Calculated properties

formula	space group	theory	heat of formation [eV atom⁻¹]
InSc2N	R-3m, #166	SevenNet-0 (machine-learned potential)	-1.25